- Pb2ScNbO6 (PSN) (Amm2, No. 38): LDA+U hole effective mass (harmonic mean over directions) 0.543 m_e
- ordered Rb0.5K0.5Cl (P4/mmm, No. 123): DFT (PBE) atomic volume 30 Å³ per atom
- fcc calcium metal (Fm-3m, No. 225), at a pressure of 2 GPa: DFT (PBE) cell parameter a 5.349 Å, theoretical density 1.739 g/cc, mean nearest-neighbor separation 3.783 Å, minimum first-shell coordination distance d_min of Ca 3.783 Å, d_max from Ca to its first coordination shell 3.783 Å, volumetric change -9.317 % [observed: Ca (fcc, Fm-3m) at ambient pressure: density = 1.54 g/cm³ (293 K, macroscopic); Ca (α, fcc, Fm-3m) at ambient pressure: a = 5.56 Å (298 K)]
- Pt2Ge (P63/mmc): AM05 (remark: doubtful: the k-mesh, or the interpolation on it, may be too coarse) DOS near E_F (about ±0.2 eV) 0.573 states/eV per atom
- Ba1 Fe1 H6 Mg1 (F-43m, No. 216): DFT (PBEsol) (remark: doubtful; without LO-TO splitting) highest Γ-point phonon frequency 1702 cm^-1
- ordered Mg0.25Zn0.75O (R3m, No. 160), -1.5% (10-10) biaxial strain: PET-OMAD-S (machine-learned potential) energy relative to the unstrained structure 3.047 meV atom⁻¹, average in-plane normal stress (+ tensile, − compressive) -2.704 GPa
- ordered Hg0.5Zn0.5Se0.5Te0.5 (P3m1, No. 156), +1.5% (11-20) biaxial strain: rev-vdW-DF2 average in-plane normal stress (+ tensile, − compressive) 1.095 GPa
- Ni1 Ru1 (R-3m, No. 166), +2% (0001) biaxial strain: DFT (PBE) cell parameter a 2.672 Å, lattice constant c 12.47 Å, theoretical density 10.32 g/cc, mean nearest-neighbor separation 2.588 Å, minimum first-shell coordination distance d_min of Ru 2.588 Å, d_max from Ru to its first coordination shell 2.672 Å